Calculated properties

Within DLPNO-CCSD(T)/CBS//B3LYP-D4 plus ωB97M-V/SMD solvation, the aqueous reaction of the HF2⁻ ion with B(OH)2-OSi(OH)3 (a model cluster for borosilicate glass) that breaks the B–O bond (1 further explicit water, etchant at 1 mol/L, associative path) (remark: this method missed its lab check; the change with temperature is unreliable; with so few waters the barrier may be far off) is found to have a log10 of the Eyring rate per bond in s⁻¹ (80 °C, 1 mol/L of etchant) of 4.0.
Gallium-site manganese in ZnInGaO4 (R3m) (ordered model, q = 0, 4 unpaired e⁻, defect density 1e20 cm⁻³, orientational average) was studied in r2SCAN + T-matrix and Boltzmann transport (remark: this method missed its lab check; leaves out scattering by the defect's spin or reorientation; the real, disordered material conducts heat much less well; probably a little high, from the phonon mesh), where its reduction of the lattice thermal conductivity at 300 K equals 2.8 % and its added thermal resistivity at 300 K equals 1.2 m K/kW.
Within r2SCAN-D4//ωB97X-D3(BJ), the gas-phase dissociative electron attachment e⁻ + ScCp2(SiH3) → ScCp(SiH3)⁻ + Cp (remark: not checked against measurements; a ground state's spin is unsure) is found to have a thermochemical threshold energy at 0 K of 3.51 eV.
An ordered monolayer of the phosphonic acid C12H27O3P (R-PO(OH)2 → RPO3* + H2, R = dodecyl) on bare Rh(111) (3.22 molecules per nm², 1 per cell) was studied in BEEF-vdW on rev-vdW-DF2 geometries (remark: not checked against measurements), where its reaction energy per molecule (from the uncoated surface and the gas, negative if favourable) equals -1.02 eV and its work function of the uncoated surface equals 5.37 eV.
An O atom (neighbours Ga at 1.97 Å (which has 5 O), Zn at 1.97 Å (4 O), Zn at 1.99 Å (4 O), Zn at 2.08 Å (5 O)) in amorphous GaZnO_x (Ga/Zn = 1/2) (defect-free, melt-quenched sample 3, broadened by 1 eV, energy scale aligned to the experimental peak of ZnO) was studied in LAK with a full core hole on r2SCAN geometries (remark: such values missed their lab check; a learned potential made the glass), where its onset of the O K-edge absorption (where the cross-section reaches 0.25 Mb) equals 532.31 eV, its centroid of the O K-edge absorption (over 528 to 548 eV) equals 538.61 eV, its peak energy of the O K-edge absorption (1st of 2 peaks) equals 535.0 eV and its peak energy of the O K-edge absorption (2nd of 2 peaks) equals 544.5 eV.
Within HSE06-D3(BJ)//r2SCAN+rVV10, the reaction O-H* + Hf(NMe2)4 → O-Hf(NMe2)3* + HNMe2 (first ligand exchange) on hydroxylated wurtzite ZnO(10-10), with 3.0 terminal OH, 3.0 bridging OH and 3.0 H2O per nm² (1.34 nm² cell) (remark: r2SCAN+rVV10 missed its lab check on barriers; a barrierless path may exist; includes a rearrangement after desorption) is found to have an overall barrier (largest rise from any state to a later one, desorption included) of 0.01 eV.
An O atom (bonded to 3 In and 1 Ga; 3.10 Å from the defect) at interstitial H (charge -1; as a hydroxyl; nearest metals Ga at 2.4 Å, In at 2.5 Å, In at 2.7 Å, In at 2.9 Å and In at 3.0 Å) in amorphous InGaO_x (In/Ga = 2/1) was studied in DFT-r2SCAN (remark: such values missed their lab check; a learned potential made the glass; the structure isn't a minimum in HSE06; it may ionize in a larger cell; metals trap two of the electrons, and in HSE06 such forms are almost never as stable as charge +1), where its quadrupole coupling C_Q of ¹⁷O equals -1.91 MHz and its field-gradient asymmetry η equals 0.89.
Within r2SCAN-D4//ωB97X-D3(BJ), the gas-phase ion-pair formation e⁻ + HfCl3(hmds) → HfCl2(hmds)⁺ (rearranged) + Cl⁻ + e⁻ (hmds: bis(trimethylsilyl)amido) (remark: not checked against measurements) is found to have a thermochemical threshold energy at 0 K of 7.07 eV.